DFT results

HSE06 hybrid DFT run on TlSnPS4 (Pna2_1), (0 1 0)-oriented surface, terminated by Tl (out of TlPS) over S, S, PS (out of TlPS), Sn, S, S, Sn, TlPS, S, S, S, S, TlPS and Sn, from the bulk band edges finished: electron affinity χ = 2.94 eV
r2SCAN+rVV10 run on PF5 (I4/m), (1 0 0)-oriented surface, terminated by a half-occupied layer of F over F, from the bulk band edges finished: electron affinity χ = 3.17 eV
HSE06 hybrid DFT run on Ge3(PO4)F3 (R3), (11-20)-oriented surface, terminated by F over Ge, from the bulk band edges finished: electron affinity χ = 2.44 eV
HSE06 hybrid DFT run on InGa7N8 (Cm), (0 2 1)-oriented surface, terminated by InGa3N4 over N, from the bulk band edges finished: electron affinity χ = 3.21 eV
HSE06 hybrid DFT run on Al5C3N (P63/mmc), (0001) surface, ending in Al over C, from the bulk band edges finished: electron affinity χ = 2.35 eV
r2SCAN meta-GGA run on Mg2OSe (Pmmn), (001) surface, ending in MgSe over O, from the bulk band edges finished: electron affinity χ = 2.21 eV
r2SCAN meta-GGA run on V4Co5Sb5 (I-4), (1 1 0)-oriented surface, terminated by Sb over Co, from the bulk band edges finished: electron affinity χ = 3.99 eV
HSE06 hybrid DFT run on KNaPrNbO5 (P4/nmm), (1 0 0)-oriented surface, terminated by 2 O over KNaPrNbO, from the bulk band edges (remark: 4f levels left out) finished: electron affinity χ = 0.27 eV
r2SCAN+rVV10 run on MgZnSe2 (Pmn2_1), (1 2 2)-oriented surface, terminated by MgZnSe2 over MgZnSe2, from the bulk band edges finished: electron affinity χ = 3.66 eV
HSE06 hybrid DFT run on La2Al4O9 (Pbam), (100) surface, ending in La (out of LaAlO2) over AlO2 (out of LaAlO2) and 2 O, from the bulk band edges finished: electron affinity χ = -1.61 eV
r2SCAN meta-GGA run on γ-MnP4, (1 1 0)-oriented surface, terminated by a half-occupied layer of P over P and MnP, from the bulk band edges finished: electron affinity χ = 4.32 eV
r2SCAN+rVV10 run on AgAl5Se8 (P-42m), (1 0 0)-oriented surface, terminated by a half-occupied layer of AgAl2 over 2 Se, from the bulk band edges finished: electron affinity χ = 4.21 eV